1. SnGe (P6₃mc, No. 186), neutral interstitial oxygen (Oᵢ), 36-atom supercell, Ge-rich conditions: rSCAN (remark: doubtful: it includes the strain energy of another functional's geometry) formation energy -1.44 eV
2. CuPt-ordered Ga₂PAs, neutral gallium vacancy defect (VGa) (next to 3 As and 1 P), relative to the pure elements, supercell of 28 atoms: rSCAN (remark: doubtful: it includes the strain energy of another functional's geometry) formation energy 4.21 eV
3. TiHf₃O₈ (I4̄2m, No. 121), neutral oxygen vacancy defect (VO) (4-fold site), relative to the pure elements, supercell of 24 atoms: MACE-MPA-0 (machine-learned potential) formation energy 5.11 eV
4. MgPbSeTe (R3m, No. 160), neutral antisite tellurium on the magnesium sublattice (TeMg), relative to the pure elements, supercell of 28 atoms: PBEsol formation energy 2.99 eV
5. Nb₂Li₁₆N₈O (R3̄, No. 148), neutral interstitial copper (Cuᵢ), relative to the pure elements, supercell of 27 atoms: RPBE (remark: doubtful: it includes the strain energy of another functional's geometry) formation energy 4.19 eV
6. TiZrHf₂O₈ (Pm, No. 6), neutral oxygen vacancy defect (VO) (next to 1 Hf and 2 Zr), relative to the pure elements, supercell of 24 atoms: SevenNet-l3i5+D3(BJ) (machine-learned potential) formation energy 5.85 eV
7. LaFeSi (P4/nmm), neutral La-on-Fe antisite, 24-atom cell, from the pure elements: PBEsol formation energy 3.60 eV
8. β-Si3N4 (P63/m), neutral N vacancy (site 1 of 2), 42-atom cell, Si-rich: PBE formation energy 3.64 eV
9. Chevrel-phase Mo₆BaS₈, neutral molybdenum vacancy defect (VMo), relative to the pure elements, supercell of 30 atoms: PBEsol formation energy 2.70 eV
10. Ga2SbAs (P-4m2), neutral Ga vacancy (next to 2 As and 2 Sb), 24-atom cell, from the pure elements: PET-OMat-S (machine-learned potential) formation energy 2.23 eV
11. Al₂Se₂ClBr (Pmm2, No. 25), neutral interstitial lithium (Liᵢ), biaxially strained by -1.2% in the (001) plane (ordered-cell indices), supercell of 24 atoms, chemical potentials of the pure elements: PBE+D3(BJ) formation energy -0.53 eV
12. Al₂InSc₃N₆ (P3m1, No. 156), neutral nitrogen vacancy defect (VN) (site 4 of 6), relative to the pure elements, supercell of 48 atoms: r2SCAN formation energy 2.37 eV
13. SbIn₂As₃ (P6̄m2, No. 187), neutral antisite antimony on the arsenic sublattice (SbAs) (next to 3 In and 3 Sb), relative to the pure elements, supercell of 24 atoms: LDA formation energy 0.15 eV
14. ZnCdMg₂O₄ (P3m1, No. 156), neutral zinc vacancy defect (VZn), relative to the pure elements, supercell of 32 atoms: PBEsol formation energy 5.79 eV
15. TaNb3N4 (P-6m2), neutral N vacancy (next to 4 Nb and 2 Ta), 24-atom cell, from the pure elements: PBEsol formation energy 4.85 eV
16. Mg₄Na₄Sb₃P (Cm, No. 8), neutral sodium vacancy defect (VNa) (site 4 of 4), relative to the pure elements, supercell of 48 atoms: PET-OMat-S (machine-learned potential) formation energy 1.34 eV
17. Zr₃NbO₈ (Pmm2, No. 25), neutral zirconium vacancy defect (VZr) (site 1 of 2), relative to the pure elements, supercell of 24 atoms: rVV10 (remark: doubtful: it includes the strain energy of another functional's geometry) formation energy 8.66 eV
18. GeSi₇ (I4̄2m, No. 121), neutral germanium vacancy defect (VGe), 32-atom supercell, Ge-rich conditions: rSCAN (remark: doubtful: it includes the strain energy of another functional's geometry) formation energy 3.75 eV
19. ZnCd₂MgO₄ (P3m1, No. 156), neutral oxygen vacancy defect (VO) (next to 4 Cd), relative to the pure elements, supercell of 32 atoms: SevenNet-l3i5 (machine-learned potential) formation energy 2.16 eV
20. LiOH, neutral O vacancy in a sheet, 24-atom cell, from the pure elements: SCAN (remark: doubtful: it includes the strain energy of another functional's geometry) formation energy 4.33 eV
21. ZrSSe (P3m1, No. 156), neutral antisite sulfur on the selenium sublattice (SSe), relative to the pure elements, supercell of 27 atoms: LDA (remark: doubtful: it includes the strain energy of another functional's geometry) formation energy -0.49 eV
22. In₂PAs (R3m, No. 160), neutral antisite arsenic on the indium sublattice (AsIn) (next to 1 As and 3 P), relative to the pure elements, supercell of 32 atoms: MACE-MPA-0 (machine-learned potential) formation energy 1.53 eV
23. CuSnO2 (Pm), neutral Sn vacancy (site 3 of 3), 24-atom cell, from the pure elements: SCAN (remark: doubtful: it includes the strain energy of another functional's geometry) formation energy 3.01 eV
24. Zn₂SeS (P3m1, No. 156), neutral sulfur vacancy defect (VS) (site 2 of 2), relative to the pure elements, supercell of 32 atoms: LDA (remark: doubtful: it includes the strain energy of another functional's geometry) formation energy 4.29 eV